transition-state theory on ωB97M-V//r2SCAN+rVV10 predicts that HfCl4 adsorbed on a full inhibitor layer of bis(dimethylamino)dimethylsilane (bound by SiMe2(NMe2)2 + H* → SiC4H12N* + C2H7N; 0.7 per nm²) on methylated amorphous SiO2 as a model for SiOCH, with 2.8 Si–CH3 nm⁻² and 1.4 OH nm⁻² (1.45 nm² surface unit cell, gas-phase pressure of 10 Pa) (remark: not checked against measurements; one patch of a glass that a learned potential made; the slab may have a lower form; with estimated vibrations) has a log10(θ) at adsorption-desorption equilibrium for the intact molecule, 250 °C, reactions ignored of -8.3.
transition-state theory on r2SCAN+rVV10 predicts that Si2Cl6 adsorbed on amorphous Si3N4 with 4.3 NH2 and 4.3 NH per nm² (1.16 nm² cell, gas at 10 Pa) (remark: not checked against measurements; includes a surface proton's move; one patch of a glass that a learned potential made; the slab has a lower form) has a log10(θ) at adsorption-desorption equilibrium for the intact molecule, 250 °C, reactions ignored of -4.0.
transition-state theory on r2SCAN+rVV10 predicts that tetrakis(ethylmethylamido)hafnium adsorbed on a full inhibitor layer of 3-hexyne (bound by hexyne → C6H9* + ½ H2; 3.2 per nm²) on pristine Ru(0001) (1.57 nm² surface unit cell, gas-phase pressure of 10 Pa) (remark: not checked against measurements; with estimated vibrations) has a log10(θ) at adsorption-desorption equilibrium for the intact molecule, 250 °C, reactions ignored of -9.3.
transition-state theory on r2SCAN+rVV10 gives tetrakis(dimethylamido)hafnium adsorbed on a full inhibitor layer of ethanethiol (bound by EtSH → C2H5S* + ½ H2; 6.1 per nm²), less one molecule per cell, on pristine W(110) (1.48 nm² surface unit cell, gas-phase pressure of 10 Pa) (remark: not checked against measurements; with estimated vibrations) a log10(θ) at adsorption-desorption equilibrium for the intact molecule, 250 °C, reactions ignored of -9.4.